Simulation summary

At the r2SCAN+rVV10 level, TlHS4 (space group P-1) shows a shortest H–S distance of 1.37 Å, a smallest sulfur–sulfur separation d_min of 2.06 Å and a shortest Tl–S distance of 3.05 Å.

At the r2SCAN meta-GGA level, AgAc3SiS7 (space group P6_3) shows a shortest Si–S distance of 2.11 Å, a shortest Ag–S distance of 2.48 Å and a shortest Ac–S distance of 3.02 Å.

At the r2SCAN meta-GGA level, Zr3MnB7 (space group Cmcm) shows a smallest boron–boron separation d_min of 1.76 Å, a shortest Mn–B distance of 2.22 Å and a shortest Zr–B distance of 2.49 Å.

According to r2SCAN meta-GGA, RuMnYGe2 (space group I-4m2) has a shortest Mn–Ge distance of 2.46 Å, a shortest Ru–Ge distance of 2.46 Å and a shortest Y–Ge distance of 3.11 Å.

According to r2SCAN meta-GGA, Ca5Zn4Al (space group P4/mmm) has a shortest Ca–Zn distance of 3.15 Å and a shortest Ca–Al distance of 3.21 Å.

According to r2SCAN+U, CuFe2Ti3P6O24 (space group P1) has a shortest P–O distance of 1.48 Å, a shortest Ti–O distance of 1.86 Å, a shortest Cu–O distance of 1.90 Å and a shortest Fe–O distance of 2.05 Å.

According to r2SCAN meta-GGA, Al4Ru5Zr (space group P4/mmm) has a shortest Ru–Al distance of 2.60 Å and a shortest Zr–Ru distance of 2.73 Å.

According to r2SCAN meta-GGA, InPt5Ni2La2 (space group P4/mbm) has a shortest Ni–Pt distance of 2.59 Å, a shortest La–Ni distance of 2.69 Å and a shortest Pt–In distance of 2.91 Å.

According to r2SCAN+rVV10, ZnPdBa2 (space group R3m) has a shortest Pd–Zn distance of 2.61 Å, a shortest Ba–Pd distance of 3.36 Å and a shortest Ba–Zn distance of 3.36 Å.

At the r2SCAN meta-GGA level, ordered Hf0.25Zr0.75Sb (space group P3m1) shows a shortest Hf–Sb distance of 2.85 Å and a shortest Zr–Sb distance of 2.87 Å.

At the r2SCAN meta-GGA level, Mn7Zr4Ge6 (space group Im-3m) shows a shortest Mn–Ge distance of 2.55 Å and a shortest Zr–Mn distance of 2.88 Å.

According to r2SCAN meta-GGA, MgHfPd2 (space group Fm-3m) has a shortest Hf–Pd distance of 2.80 Å and a shortest Mg–Pd distance of 2.80 Å.

At the r2SCAN meta-GGA level, Y3MnGa3 (space group C2/m) shows a shortest Mn–Ga distance of 2.54 Å, a smallest gallium–gallium separation d_min of 2.57 Å and a shortest Y–Ga distance of 3.02 Å.

According to r2SCAN+rVV10, Na2BCl5 (space group Cm) has a shortest B–Cl distance of 1.74 Å and a shortest Na–Cl distance of 2.71 Å.

According to r2SCAN meta-GGA, IrLa2Si2 (space group C2/m) has a smallest silicon–silicon separation d_min of 2.40 Å, a shortest Ir–Si distance of 2.45 Å, a shortest La–Ir distance of 3.00 Å and a shortest La–Si distance of 3.05 Å.

According to r2SCAN+rVV10, SnInRbCl6 (space group P312) has a shortest In–Cl distance of 2.53 Å, a shortest Sn–Cl distance of 2.84 Å and a shortest Rb–Cl distance of 3.24 Å.

According to r2SCAN meta-GGA, Cu5AuZn7 (space group Imm2) has a shortest Cu–Zn distance of 2.43 Å, a smallest copper–copper separation d_min of 2.45 Å and a shortest Au–Zn distance of 2.81 Å.

According to r2SCAN meta-GGA, Sc10C3Sb4 (space group I4/mmm) has a shortest Sc–C distance of 2.24 Å and a shortest Sc–Sb distance of 2.99 Å.

According to r2SCAN meta-GGA, RuNiCeGe2 (space group P4/nmm) has a shortest Ni–Ge distance of 2.38 Å, a shortest Ru–Ge distance of 2.46 Å and a shortest Ce–Ge distance of 3.18 Å.

According to r2SCAN meta-GGA, Cu2PbSiS4 (space group P3_221) has a shortest Si–S distance of 2.13 Å, a shortest Cu–S distance of 2.28 Å and a shortest Pb–S distance of 3.02 Å.

According to r2SCAN meta-GGA, YbPu(BO3)2 (space group R-3) has a shortest B–O distance of 1.38 Å, a shortest Yb–O distance of 2.29 Å and a shortest Pu–O distance of 2.34 Å.

At the r2SCAN meta-GGA level, Cd2PdF8 (space group C2/m) shows a shortest Pd–F distance of 1.91 Å and a shortest Cd–F distance of 2.23 Å.

According to r2SCAN meta-GGA, Zn3Rh2Y2 (space group C2/m) has a shortest Rh–Zn distance of 2.54 Å and a shortest Y–Rh distance of 2.80 Å.

At the r2SCAN meta-GGA level, AlIr3Y2 (space group R-3m) shows a shortest Ir–Al distance of 2.56 Å and a shortest Y–Ir distance of 2.94 Å.